Computed values

Q: What does LAK on r2SCAN geometries give for a Ga atom (bonded to 4 O; 3.00 Å from the defect) at an O vacancy holding one H (charge +1; as H on metal; the missing O was bonded to 2 In and 1 Ga; nearest metals Ga at 1.9 Å, In at 2.1 Å, In at 2.4 Å, Ga at 3.0 Å and In at 3.1 Å) in amorphous indium-gallium oxide (2:1 In:Ga) (remark: such values missed their lab check; a learned potential made the glass)?
A: The quadrupole coupling C_Q of ⁷¹Ga is -18.1 MHz.

Q: What does PBEsol ΔSCF on r2SCAN+rVV10 geometries give for a Zn atom (in C2H5Zn; bonded to C, and to 2 O and Ga of the surface) of reacted ZnEt2 (split into C2H5Zn (on Ga and O) and C2H5 (on Ga)) on bare (010) β-Ga2O3 (surface concentration Γ = 0.73 nm⁻²) (remark: not checked against measurements; the surface is metastable, as it has a lower form; other products may be lower)?
A: The core-level Zn 2p3/2 binding-energy shift (relative to Zn bonded to 2 C in gaseous ZnEt2) is 0.14 eV.

Task: estimate the HSE06-D3(BJ)//r2SCAN+rVV10 with a CCSD(T) cluster correction result for the etch step (*N)2(*NH)Si(CH3) + HF(g) + H2O(g) → (*N)2SiF(CH3)···*NH2 + H2O(g) (HF adding across the Si-N back bond (to *NH), with H2O as the proton's relay) on β-Si3N4(0001) slab capped with 6.0 NH2/nm² and 6.0 NH/nm² (simulation box with 1.50 nm² in-plane area) (remark: r2SCAN+rVV10 missed its lab check on barriers; a proton is already shared or passed in the adsorbed state).
Answer: activation barrier (from the start of the path) 1.36 eV

Task: estimate the hybrid DFT (HSE06) result for an O vacancy with added 2 H near the interface of SiO2 on Si(001) (model 3) (a-SiO2 side of interface 1, d = 5.6 Å) (remark: one site in one model; one charge is only metastable; the passivant doesn't stay bonded at the defect; includes a wider rearrangement of the stack; its rebonding leaves an atom further out short of a bond; the defect moves or rebonds away from this site; this method missed its lab check).
Answer: transition level above valence band of Si (+4/0) -1.37 eV

Q: What does PBEsol on HSE06 geometries give for vanadium (V, which isn't a vacancy) on Hf's site in HfSiO4 (I41/amd) (charge -2, spin 3/2, about C2v symmetry, nucleus: O with 1 Si at 1.60 Å, 1 Hf at 2.16 Å and 1 V at 2.22 Å, 2.22 Å from the atom with the most spin, mean of 2 alike)?
A: The isotropic ¹⁷O hyperfine coupling a is -6.12 MHz, the axial ¹⁷O hyperfine coupling b (A∥ = a + 2b) is -0.55 MHz, the quadrupole coupling eQVzz/h of ¹⁷O is -2.55 MHz and the net spin on the atom (in its Voronoi cell) is 0.031 electrons.

Task: estimate the hybrid DFT (HSE06) result for an Si2=N• dangling bond near the Si3N4/polar Al0.25Ga0.75N interfaces (d = 2.8 Å into a-Si3N4 from the metal-polar (0001) Al0.25Ga0.75N interface (#1)) (remark: one site in one model; shallow levels aren't counted).
Answer: stable charge with the Fermi level at the VBM of Al0.25Ga0.75N 1 e and stable charge with the Fermi level at the CBM of Al0.25Ga0.75N -1 e

Task: estimate the hybrid DFT (HSE06) result for an O vacancy with added NH near the interface of amorphous Al2O3 on β-Ga2O3(-201) (1.1 Å into the amorphous Al2O3 from interface 1) (remark: one site in one model; the passivant doesn't stay bonded at the defect; its depth differs with its charge).
Answer: net spin moment (charge state +5) 1 μB and largest Hirshfeld spin of one atom, on N (charge state +5) 0.53 μB

Q: What does DFT (PBEsol) give for the band of the skeletal bend at N bonded to two C and two W (mixed with the rock of CH3 bonded to N; the highest in wavenumber of 3 such; one mode per cell) at the reacting site after the step SiMe3(NMe2) → SiMe3* + NMe2* on pristine W(110) (computational cell 1.1 nm² in area) (remark: not checked against measurements; the product may have lower forms)?
A: The infrared intensity (per cell, field normal to the surface) is 0.0 km/mol.

Q: What does hybrid DFT (HSE06) give for C_Ge–V_Ge in Ge (most stable configuration of each charge state)?
A: The change in formation energy at a hydrostatic volume change of -1.5% (charge -2, Fermi level at the valence band top) is -231 meV, the change in formation energy at a hydrostatic volume change of +1.5% (charge -2, Fermi level at the valence band top) is 206 meV, the change in formation energy at -2% biaxial strain in the (001) plane in the most favourable orientation (charge -2, Fermi level at the valence band top) is -772 meV, the change in formation energy at +2% biaxial strain in the (001) plane in the most favourable orientation (charge -2, Fermi level at the valence band top) is -113 meV, the change in formation energy at -1% strain under uniaxial stress along [110] in the most favourable orientation (charge -2, Fermi level at the valence band top) is -332 meV and the change in formation energy at +1% strain under uniaxial stress along [110] in the most favourable orientation (charge -2, Fermi level at the valence band top) is -52 meV.

Q: What does DFT (LDA) give for antipolar orthorhombic (Pbca) ZrO2 with Er on 6.25% of the cation sites and compensating vacancies on 1.56% of the O sites (clamped to the polar phase's (111) plane at +2% biaxial strain, in its own lowest orientation, one quasi-random Zr30Er2O63 cell) (remark: not checked against measurements)?
A: The energy relative to the polar Pca21 film is -4.7 meV per formula unit.

Q: What does rev-vdW-DF2 give for Si2H6 adsorbed on silicon-terminated IrSi(011) (lattice axes b < a < c) with a precoverage of 5.1 F per nm² (slab area 1.57 × 10⁻¹⁴ cm² per cell) (remark: this method missed its lab check on clean surfaces; an adsorbed state may be short-lived; it may split as it lands)?
A: The adsorption energy (negative if bound) is -0.80 eV.

Q: What does r2SCAN+rVV10 give for the reaction Si-O + HF → Si-F + H-O of one molecule with one Si-O bond in a-Na2Si2O5 (at one 1.58 Å bond picked for a low product, with the attacked Si bonded to 4 O, and the leaving O to 1 Si and 3 Na at angles of 98°, 104° and 114° to the bond, before the molecule comes) (remark: a learned potential made the glass)?
A: The Bader charge of the attacked Si is 3.18 e and the Bader charge of the leaving O is -1.61 e.

Q: What does RPBE on rescaled r2SCAN geometries give for a P_i center in hexagonal VSi2 (P6_222, #180) (at 1 bar P2, assuming no compound formation) (remark: not checked against measurements)?
A: The log10 of the solubility in P atoms per host atom (100 °C) is -49.5, the log10 of the solubility in P atoms per host atom (400 °C) is -29.9 and the log10 of the solubility in P atoms per host atom (800 °C) is -20.8.

Q: What does RPBE//r2SCAN+rVV10 give for the reaction Si-H* + Co(iPr-amd)2 → Si-Co(iPr-amd)* + HiPr-amd (ligand exchange on a hydrogen-ended surface; iPr-amd = N,N'-diisopropylacetamidinato) on Si(100)-(2×1), with one H on each dimer atom (1.18 nm² cell) (remark: not checked against measurements)?
A: The overall barrier (largest rise from any state to a later one, desorption included) is 2.86 eV.

Q: What does DFT (PBEsol) give for bismuth as a solute on the (110) face of cubic Mo (Im-3m, #229) (Bi embedded in the topmost layer midway between steps, replacing one Mo, Bi–Bi spacing 8.1 Å parallel to the steps, which run along [1-11] between 11.5 Å terraces on non-reconstructed vicinal (5 4 -1)) (remark: converged only to about 0.04 eV)?
A: The change in the work function from the clean surface's is -0.14 eV.

Q: What does DFT (PBEsol) give for manganese atoms randomly occupying copper lattice sites in cubic Cu (Fm-3m, #225) (2.9 per 100 host sites, ferromagnetic initial configuration) (remark: from only two cells)?
A: The density is 9.25 g/cm³ and the volume change from the perfect crystal with as many sites (uncertain by 0.5 points or more) is 0.9 %.

Task: estimate the PBEsol ΔSCF on r2SCAN+rVV10 geometries result for an F atom (bonded to Xe, and to Hf of the surface) of intact adsorbed XeF2 on hydroxylated m-HfO2(001) at a bridging OH coverage of 7.6 nm⁻² (surface concentration Γ = 0.95 nm⁻²) (remark: not checked against measurements; at best metastable, as a reacted form is lower; less sure, as electrons probably drifted into a level that the hole pulls down).
Answer: core-level F 1s binding-energy shift (relative to F bonded to Xe in gaseous XeF2) -0.88 eV

Task: estimate the binary-encounter-Bethe (BEB) theory on G0W0 levels//ωB97X-D3(BJ) result for gaseous WCl2Br2 (name: dibromodichlorotungsten) (remark: not checked against measurements).
Answer: total electron-impact ionization cross section at 70 eV 20.4 Å², total electron-impact ionization cross section at 100 eV 19.2 Å², total electron-impact ionization cross section at 200 eV 14.7 Å², total electron-impact ionization cross section at 500 eV 8.33 Å² and total electron-impact ionization cross section at 1000 eV 4.98 Å²

Task: estimate the transition-state theory on rev-vdW-DF2//r2SCAN+rVV10 result for the reaction GeH4 → GeH3* + H* (dissociative adsorption) on pristine Al(111) surface (slab model with a 1.10 nm² lateral cell) (remark: r2SCAN+rVV10 missed its lab check on barriers).
Answer: log10 of the rate of crossing the barrier in s⁻¹ (from the gas at 1 Torr, per free site, 100 °C) -1.7, log10 of the rate of crossing the barrier in s⁻¹ (from the gas at 1 Torr, per free site, 200 °C) -0.6, log10 of the rate of crossing the barrier in s⁻¹ (from the gas at 1 Torr, per free site, 300 °C) 0.2, log10 of the rate of crossing the barrier in s⁻¹ (from the gas at 1 Torr, per free site, 400 °C) 0.8, log10 of the rate constant of crossing the barrier in s⁻¹ (from the adsorbed state, 100 °C) 4.5 and log10 of the rate constant of crossing the barrier in s⁻¹ (from the adsorbed state, 200 °C) 6.0

Task: estimate the r2SCAN+rVV10 result for a polar o-phase (Pca21) Hf0.5Zr0.5O2 (011) film with 8 layers of metal ions and vacuum on both sides ([001] polar axis, Hf and Zr on alternating atomic planes, coverage per 37 Å² of 1 OH⁻ (positive face) and 1 H⁺ (negative face)) (remark: not checked against measurements; the bare film is only metastable).
Answer: energy change from the bare film (per pair of charges put on the faces, taking up H2O, negative if favorable) -2.992 eV

Task: estimate the HSE06 ΔSCF on r2SCAN+rVV10 geometries result for a surface Ga atom (bonded to 2 As, and to O of the adsorbate; 0.6 Å below the adsorbate-free surface's top heavy atom) beside adsorbed atomic O on bare, unpassivated (110) GaAs (surface concentration Γ = 0.74 nm⁻²) (remark: its lab check passed, but had no case like this; a bond of the surface opens).
Answer: core-level Ga 2p3/2 binding-energy shift (relative to the substrate's own line) 0.33 eV

Q: What does HSE06 on r2SCAN geometries give for an O atom (bonded to 2 In and 2 Zn at 1.92 to 2.52 Å) in amorphous phase of In-Ga-Zn-O with 5:1:6 cation stoichiometry (pristine, quenched model 7) (remark: such values missed their lab check; a learned potential made the glass)?
A: The quadrupole coupling C_Q of ¹⁷O is 3.79 MHz.

Q: What does r2SCAN+rVV10 give for the reaction Zn-O + H2S → Zn-SH + H-O of one molecule with one Zn-O bond in a-InGaZnO4 (at one 1.92 Å bond picked as typical, with the attacked Zn bonded to 4 O, and the leaving O to 1 Ga, 1 Zn and 1 In at angles of 110° and 113° to the bond, in the product) (remark: a learned potential made the glass; other bonds change too)?
A: The distance from the attacked Zn to the leaving O is 3.77 Å, the distance from the attacked Zn to the molecule's S is 2.26 Å, the distance from the molecule's S to the transferred H is 2.92 Å and the distance from the leaving O to the transferred H is 0.98 Å.

Q: What does HSE06 ΔSCF on r2SCAN+rVV10 geometries give for a C atom (in C5O5W; bonded to O and W; C-O 1.15 Å, C-W 1.96 Å) of the adsorbed product of the step W(CO)6 → W(CO)5* + CO on hydroxyl-terminated α-Al2O3(0001) at a bridging OH coverage of 15.3 nm⁻² (surface concentration Γ = 0.73 nm⁻²) (remark: its lab check passed, but had no case like this; the product may have lower forms)?
A: The core-level C 1s binding energy (from the vacuum level of the adsorbate-free surface, calibrated to one measured line) is 291.02 eV.